First-principles data

1. hexagonal Ti$_{3}$Nb$_{3}$Ge$_{2}$Si (P$\bar{6}$2m, hexagonal), (10$\bar{1}$0)-oriented surface, 17.7 Å film: HSE12s work function 4.10 eV
2. rhombohedral La$_{4}$InGa$_{3}$ (R$\bar{3}$m, rhombohedral), (11$\bar{2}$0)-oriented surface, 10.6 Å film: r2SCAN (remark: doubtful: the cells may differ in a second way, such as a distortion that only some of them made, so their differences needn't come from the stated change) work function 2.82 eV
3. orthorhombic ScPtAl (Pnma, orthorhombic), (001)-oriented surface, 7.5 Å film: r2SCAN work function 3.63 eV
4. NiCuAl (Cmcm), (001) surface, 3.8 Å film: PBEsol work function 4.71 eV
5. orthorhombic Ni$_{2}$B (Pnma, orthorhombic), (001)-oriented surface, 12.5 Å film: LDA work function 5.22 eV
6. hexagonal Hf$_{2}$ZrMo$_{3}$N$_{6}$ (P$\bar{6}$2m, hexagonal), (10$\bar{1}$0)-oriented surface, 4.4 Å film: HSE06 work function 3.89 eV
7. Sc2RuZn2 (I4/mmm), (101) surface, 12.6 Å film: r2SCAN+SOC work function 3.08 eV
8. Cu2Al5, (101) film, about 8 Å thick, with Ni for the outermost Cu: r2SCAN work function 4.20 eV
9. monoclinic RbO$_{2}$ (C2/c, monoclinic), (010)-oriented surface, 9.0 Å film: r2SCAN+D3(BJ) work function 3.81 eV
10. Sc$_{3}$Zr$_{2}$Co$_{2}$, (001) thin film, about 15 Å thick (on the ordered crystal's own axes), with Lu for the outermost Sc: rev-vdW-DF2 work function 2.63 eV
11. tetragonal TiGaAl (I4$_{1}$/amd, tetragonal), (001)-oriented surface, 12.0 Å film: LDA work function 4.40 eV
12. BaCaSb (P4/nmm), (100) surface, 9.9 Å film: r2SCAN+D3(BJ)+SOC work function 2.72 eV
13. HfTa$_{2}$Mn$_{3}$, (110) thin film, about 9 Å thick, with Re for the outermost Mn: PBEsol work function 4.90 eV
14. SrCuSn2 (Cmcm), (001) surface, 9.0 Å film: r2SCAN work function 3.96 eV
15. orthorhombic ScZnSn (Pnma, orthorhombic), (001)-oriented surface, 12.3 Å film: r2SCAN+D3(BJ)-ATM work function 4.37 eV
16. ZrTi$_{3}$Se$_{8}$, Sn$_{Ti}$ center in a sheet, 1 in 9: LDA work function 5.65 eV